Simulation summary

According to r2SCAN meta-GGA, a Ga atom (with a share of the trapped electrons; neighbours O at 1.85, 1.86 and 1.86 Å; nearest metal Ga at 2.41 Å; 3.45 Å from the defect) at interstitial H (charge -1; as a hydroxyl; nearest metals Ga at 2.3 Å, Zn at 2.5 Å, Ga at 2.7 Å, Zn at 2.8 Å and Ga at 2.9 Å) in amorphous Ga-Zn-O with Ga:Zn = 2:1 (remark: not checked against measurements; a learned potential made the glass; metals trap two of the electrons; without the cell's charged background, about 0.2 eV higher per unit of positive charge; with the core hole its sign may differ) has a Ga 1s XPS binding energy shift (initial-state approximation) referenced to the mean of all Ga sites in the defect-free film of -0.46 eV and an initial-state Ga 1s core-level binding energy shift relative to the same atom in the defect-free structure of -0.45 eV. According to rev-vdW-DF2//r2SCAN+rVV10, the etch step (*Ge)(*GeH)GeF2 + HF(g) + H2O(g) → (*GeH)GeF3 + *GeH + H2O(g) (HF breaking the Ge-Ge back bond, with H2O as the proton's relay; once the site has reacted with 1 HF) on Ge(110) with a single hydrogen atom chemisorbed on each first-layer germanium atom (A_cell = 1.36 nm²) (remark: r2SCAN+rVV10 missed its lab check on barriers; a higher saddle may lie on the way; other bonds change too) has an activation barrier relative to the adsorbed reactants of 3.81 eV, a ΔE‡ measured from the separated reactants of 2.86 eV and a reverse activation barrier with respect to the adsorbed final state of 2.58 eV. According to optB88-vdW//rev-vdW-DF2, the reaction MoCp2Cl2* → MoCpCl2* + (Cp)* on Mo(110) precovered with 11.4 H per nm² (slab cell with a surface area of 1.75 nm²) (remark: the same calculation in rev-vdW-DF2 missed its lab check on clean surfaces' barriers; the clean surface's value is doubtful; the clean surface was searched harder than the layer; DFT didn't follow the whole path; it binds differently on the clean surface) has a change in transition-state energy from the clean surface, with both energies relative to the gas of 1.95 eV. At the DD-PBE0 on HSE06 geometries level, Ni on La's site in hexagonal La2O3 (P-3m1) (charge -1, spin 1, about C3v symmetry, nucleus: La with 7 O at 2.35 to 2.82 Å, 5.38 Å from the atom with the most spin) (remark: hardly checked against measurements for such a metal; the isotropic part lacks core polarization) shows a ¹³⁹La Fermi contact hyperfine coupling of 1.00 MHz and an anisotropic ¹³⁹La hyperfine coupling constant b (A∥ = a + 2b) of 0.39 MHz. At the DD-PBE0 on HSE06 geometries level, manganese replacing gallium (MnGa) in hexagonal GaN (charge +1, spin 3/2, about Cs symmetry, nucleus: Ga with 4 N at 1.93 to 2.01 Å, 3.21 Å from the atom with the most spin) shows an e²qQ/h for ⁶⁹Ga of 18.9 MHz and a Voronoi atomic spin population ρ of 0.007 electrons. According to r2SCAN with a full core hole, an O atom (neighbours Zn at 1.94 Å (which has 3 O), Ga at 1.95 Å (4 O), Zn at 2.02 Å (4 O), Zn at 2.14 Å (5 O); 3.47 Å from the defect) at an O vacancy (charge +2; the missing O was bonded to 1 Ga and 3 Zn; nearest metals Zn at 2.3 Å, Zn at 2.4 Å, Zn at 2.7 Å, Ga at 3.0 Å and Ga at 3.5 Å) in amorphous Ga-Zn oxide (Ga:Zn = 1:2) (1 eV broadening, energy scale calibrated to ZnO's measured peak) (remark: such values missed their lab check; a learned potential made the glass) has an O K-edge absorption onset at a cross section of 0.25 Mb of 532.29 eV, a centroid energy of the O K-edge absorption spectrum between 528 and 548 eV of 538.60 eV, an O K-edge XAS peak position (1st of 4 peaks) of 533.8 eV, a hν at the 2nd of 4 O K-edge absorption maxima of 536.2 eV, an O K-edge absorption peak energy (3rd of 4 peaks) of 538.1 eV and a photon energy of the 4th of 4 absorption maxima at the oxygen K edge of 546.0 eV. At the rev-vdW-DF2 level, Al(CH3)3/Rh(111) with 1.3 acac nm⁻² preadsorbed (1.57 nm² cell, acac: acetylacetonate) shows a net adsorbate charge (Bader partitioning of the electron density) of 0.80 e, a change in surface work function after adsorption of -0.23 eV and a highest unscaled harmonic adsorbate frequency ω_max of 3016 1/cm. According to binary-encounter-Bethe (BEB) theory on Hartree-Fock orbitals with an ωB97M-V threshold, gaseous GaMe2(OCH2CF3) (name: dimethyl(2,2,2-trifluoroethoxo)gallium) (remark: this method missed its lab check) has a peak value of the total electron ionisation cross-section Q_ion of 16.0 Å². At the RPBE on r2SCAN+rVV10 geometries level, one Ta atom on free-standing pristine monolayer 1T-SnS2 (remark: the same calculation in r2SCAN+rVV10 missed its lab check; a lower state that displaces an atom of the sheet isn't counted) shows an Eb at the lowest-energy site, relative to the free atom (positive = bound) of 6.58 eV. According to DD-RSH-CAM, Co on Cd's site in Mg3CdTe4 (P-43m) (an ordered alloy) has a minimum Co–Te interatomic distance in charge state 0 of 2.73 Å and an off-centre displacement of the Co atom at charge 0 of 0.01 Å. According to ωB97M-V/C-PCM//B3LYP-D4, Sn–O bond cleavage in Sn(OH)3-OSn(OH)3 (a cluster model of SnO2) by HF2⁻ in aqueous solution (6 extra explicit H2O, [etchant] = 1 M, incoming ligand coordinates to the metal first) (remark: this method missed its lab check; no saddle was found, so a constrained structure stands in for it; includes the metal's uptake of water; the metal may hold too few waters; forms with a further bridge, which can be much lower, were left out) has a ΔG‡ of TS4 (Sn–O bond scission) measured from the separated reactants at 25 °C of -125.3 kJ/mol. According to ωB97M-V/SMD//B3LYP-D4, the breaking of the In-As bond in a cluster model of InAs, In(OH)2(H2O)-AsH2, on reaction with HF in the aqueous phase (without additional explicit water molecules, etchant 1 mol L⁻¹, route in which the metal binds the incoming group first) (remark: this method missed its lab check; the change with temperature is unreliable; the metal has fewer neighbors than in many solids, so may react far more easily than its film; the metal may hold too few waters; ωB97M-V's barriers on metals are below measured ones) has a largest free energy barrier at 80 °C measured from the reactants or any preceding on- or off-pathway minimum of 121.0 kJ/mol and a decadic logarithm of the Eyring–Polanyi rate per bond in s⁻¹ at 80 °C with etchant at 1 mol dm⁻³ of -5.0. According to DD-PBE0 on HSE06 geometries, Rh on Si's site in 4H-SiC (P63mc) (4H polytype, charge 0, spin 1/2, on the hexagonal site of Si, about Cs symmetry, nucleus: Rh with 4 C at 1.98 to 2.06 Å, part of the defect and with the most spin) (remark: transition-metal guests' couplings missed their lab check; the orbital term is left out, and may be large) has a Fermi contact hyperfine coupling of ¹⁰³Rh of 18.3 MHz and an anisotropic ¹⁰³Rh hyperfine constant b (A∥ = a + 2b) of -22.4 MHz. According to RPBE//rev-vdW-DF2, cyclo[CH(SiI2)CHCHCHCH] in the adsorbed state on the (210) facet of HfSi terminated by silicon (Miller indices for b < c < a) (remark: the same calculation in rev-vdW-DF2 missed its lab check) has a formation energy (gas-phase reference states: HI, SiH4, CH4, H2) of 4.24 eV. According to r2SCAN+rVV10, polar o-HfO2 co-doped on the cation sublattice with Si (3.12%) and Ce (3.12%) (0 GPa, Hf30SiCeO64 quasirandom supercell, single configuration) has a mean strain-clamped static permittivity, electronic plus ionic of 22.3, a static k value along the long a-axis at fixed strain of 19.4, a clamped static relative permittivity along b of 24.3 and an εcc(0) at fixed strain, c being the polar axis of 23.3. According to RPBE//r2SCAN+rVV10, the reaction O-SiH2(NHtBu)* + OH → O-SiH(NHtBu)* + H2O (hydrogen abstraction by a radical; following O-H* + SiH2(NHtBu)2 → O-SiH2(NHtBu)* + tBuNH2; the grafted Si is bonded to one O of the surface) on SiO2(101) (α-cristobalite, 4.9 single silanols/nm²) (A_cell = 1.63 nm²) (remark: not checked against measurements; no saddle was found) has an overall activation energy (maximum energy increase from any state to any later state, including desorption) of 0.05 eV. According to r2SCAN meta-GGA, the W-decorated Σ7(321)/[-111] STGB in fcc-Cu (occupying Cu lattice sites, 1.05 solutes per nm²) has a minimum W-Cu distance of 2.53 Å, a W solute Bader net charge of 0.63 e and a normal expansion relative to the clean grain boundary of 0.00 Å. According to one-shot HSE06 on r2SCAN+rVV10 orbitals and geometries, a free-standing (111) film of 5 cation layers cut from non-polar orthorhombic (Pbcn) ZrO2 (indexed on a 5.0 × 5.6 × 5.2 Å cell, with 1 HF taken up on each face per 48 Å² cell) (remark: not checked against measurements; the Pbcn crystal isn't quite a minimum; it may have no barrier to the lower form; sensitive to the arrangement of H; only metastable; the k-mesh can miss a band edge) has a surface ionization potential on the side where the vacuum level lies higher of 8.13 eV, an ionization energy (IE) on the side with the lower vacuum energy of 7.58 eV, an electron affinity referenced to the higher of the slab's two vacuum levels of 2.60 eV and an EA (lower-vacuum-level face) of 2.04 eV. At the CCSD(T)//ωB97X-D3(BJ) level, the gas-phase dissociative electron attachment e⁻ + 4-MeOC6H4NH2 → C7H8NO (SMILES COc1ccc([NH])cc1) + H⁻ (parent molecule: 4-methoxyaniline) (remark: not checked against measurements) shows a thermochemical onset at 0 K of 3.02 eV. According to r2SCAN meta-GGA, the nearest metal to an H on metal at interstitial H (charge -1) in amorphous In-Ga-O with In:Ga = 2:1 (remark: such values missed their lab check, which had only other elements; a learned potential made the glass; some sites include a lasting rearrangement of the glass; most sites probably have a lower form) has a mean absolute ¹¹⁵In NQCC (C_Q) for 21 sites occupied by In of 245 MHz, a smallest ¹¹⁵In NMR quadrupolar coupling magnitude C_Q among 21 sites where the atom in question is indium of 88 MHz, an unsigned quadrupolar coupling C_Q of the ¹¹⁵In nucleus, greatest value among 21 sites where the species is In of 446 MHz, a 1σ scatter of absolute ¹¹⁵In C_Q values over 21 sites occupied by In of 91 MHz, a mean abs(C_Q) of ¹¹⁵In over 4 sites coordinated by 4 O and 1 H of 223 MHz and a mean abs(C_Q) of ¹¹⁵In over 14 sites coordinated by 5 O and 1 H of 245 MHz. According to HSE06 hybrid DFT, the nitrogen-sulfur pair (NO–SO) in m-HfO2 (charge 0, spin 1/2, on the O site with 4 Hf at a mean 2.20 Å and the O site with 3 Hf at a mean 2.08 Å, about C1 symmetry, nucleus: S with 5 Hf at 2.43 to 3.07 Å, 1 N at 2.49 Å and 3 O at 2.62 to 2.72 Å, part of the defect, 2.49 Å from the atom with the most spin) (remark: this charge is never the stable one; the isotropic part lacks core polarization) has a sulfur-33 hyperfine interaction principal value closest to zero of 25.4 MHz, an intermediate-magnitude principal value of the ³³S hyperfine tensor of 26.4 MHz and a ³³S HFC tensor principal component (largest in magnitude) of 149 MHz. At the HSE06 on r2SCAN geometries level, an O atom (neighbours Ga at 1.84 Å (which has 3 O), In at 2.17 Å (6 O), In at 2.19 Å (6 O), Zn at 2.49 Å (5 O); 2.72 Å from the defect) at an O vacancy holding one H (charge 0; as H on metal; the missing O was bonded to 1 In, 1 Ga and 2 Zn; nearest metals Zn at 1.8 Å, Ga at 1.9 Å, Zn at 2.1 Å, In at 2.6 Å and Zn at 3.3 Å) in amorphous indium gallium zinc oxide with an atomic ratio of In:Ga:Zn = 4:2:3 (remark: a learned potential made the glass; it may ionize in a larger cell; this form is never the stable one in HSE06) shows an integrated s spin density within the atom's PAW sphere of 0.009 electrons and a p-orbital spin population in the atom's PAW sphere of 0.036 electrons. At the RPBE//rev-vdW-DF2 level, cyclic C(CH2)CHCHCHCH adsorbed on the Ir(100) surface (remark: the same calculation in rev-vdW-DF2 missed its lab check on binding energies) shows an adsorption Gibbs free energy ΔG_ads(T, p) at T = 200 °C and p = 10 Pa, harmonic approximation of -1.19 eV, an adsorption Gibbs free energy ΔG_ads(T, p) at T = 300 °C and p = 10 Pa, harmonic approximation of -0.89 eV and an adsorption Gibbs free energy ΔG_ads(T, p) at T = 400 °C and p = 10 Pa, harmonic approximation of -0.59 eV. According to ωB97M-V//ωB97X-D3(BJ), the ligand-exchange pathway from AlH(CH3)Cl + BH3 to AlH2Cl + BH2CH3 in the gas phase (remark: not checked against measurements) has a ΔrH(298 K) of -6.5 kJ/mol, a Gibbs free energy of reaction at 100 °C and 1 bar of -8.4 kJ/mol, a Gibbs free energy of reaction at 200 °C and 1 bar of -9.2 kJ/mol, a Gibbs free energy of reaction at 300 °C and 1 bar of -10.0 kJ/mol and a Gibbs free energy of reaction at 400 °C and 1 bar of -10.9 kJ/mol. According to LAK on r2SCAN geometries, a Ga atom (neighbours O at 1.83, 1.83 and 1.91 Å; nearest metal Ga at 2.68 Å; 4.28 Å from the defect) with the most spin in its sphere at an O vacancy holding one H (charge 0; as H on metal; the missing O was bonded to 4 Ga; nearest metals Ga at 1.7 Å, Ga at 2.0 Å, Ga at 2.1 Å, Ga at 2.1 Å and Ga at 3.3 Å) in amorphous In-Ga-O with In:Ga = 1:2 (remark: a learned potential made the glass; this form is never the stable one in HSE06) has an integrated s spin density within the atom's PAW sphere of 0.083 electrons, a p-orbital spin population in the atom's PAW sphere of 0.099 electrons and a d-orbital spin population in the atom's PAW sphere of 0.017 electrons. At the r2SCAN+rVV10 level, Ca-doped polar orthorhombic Hf0.75Zr0.25O2 (Pca2₁) with Ca on 3.12% of cation sites and charge-compensating vacancies on 1.56% of O sites (all stresses relaxed to zero, one SQS model Hf23Zr8CaO63, homogeneous (not domain-wall) switching with polar and spacer layers swapped) (remark: another path to the same state is lower) shows a transition-state cell volume normalized per cation site of 35.68 Å³ and a computed Eg (at the transition state) of 4.1 eV. At the HSE06 on r2SCAN geometries level, an Mo atom dissolved interstitially in amorphous As2Se3 (averaged over the lowest-energy site in each cell) (remark: not checked against measurements; a learned potential made the glass; the guest binds to a flaw of the glass in some cells; inside a band) shows a (4+/5+) defect level above the top of the valence band of -0.23 eV, a (3+/4+) defect level above the top of the valence band of -0.07 eV and a (2+/3+) defect level above the top of the valence band of -0.07 eV. According to HSE06 (relaxed in HSE06) + transition-state theory with r2SCAN prefactors, interstitial H in amorphous In-Ga-Zn oxide (In:Ga:Zn = 2:1:3) (mean over sites) (remark: a learned potential made the glass; not checked against measurements; leaves out hops that are too fast for the theory, which lowers the mean) has a log10(rate/s⁻¹) at T = 250 °C, Grotthuss-type proton hop from O to O with the lowest barrier, charge +1 of 8.2 and a log10(rate/s⁻¹) at T = 400 °C, Grotthuss-type proton hop from O to O with the lowest barrier, charge +1 of 9.3. According to optB86b-vdW on r2SCAN geometries, Ta_i migration in RuSi (#221) (remark: not checked against measurements) has a relative energy of the true interstitial configuration, referenced to the most stable configuration with the atom on a host site of 1.96 eV. At the r2SCAN+rVV10 on rev-vdW-DF2 geometries level, an ordered monolayer of the amine C10H6F17N (R-NH2 → RNH2*, R = 1H,1H,2H,2H-perfluorodecyl) on clean Al(111) (areal density 3.63 nm⁻², 1-molecule supercell) (remark: this kind of calculation missed its lab check; such changes were mostly too negative; a thicker slab binds a little more weakly) shows a ΔΦ of -1.48 eV. According to PBEsol ΔSCF on r2SCAN geometries, the gallium-magnesium pair (GaTi–MgTi) in rutile TiO2 (charge -3, atom: O with 1 Ti at 1.79 Å, 1 Ga at 1.93 Å and 1 Mg at 2.02 Å, 1.9 Å from the defect) (remark: such values missed their lab check) has an O 1s core-electron binding energy shift (ΔCEBE) relative to the pristine lattice of -0.15 eV. According to rev-vdW-DF2, ScI3_ads + H_ads → ScI2_ads + HI_ads on mixed Al/Sc-terminated Al3Sc(111) pre-covered with 10.3 H per nm² (slab cell with a surface area of 1.16 nm²) (remark: this method missed its lab check on clean surfaces' barriers; the path's real top is probably higher; only an estimate, as no saddle converged) has a reaction barrier referenced to the separately adsorbed reactants of 2.39 eV.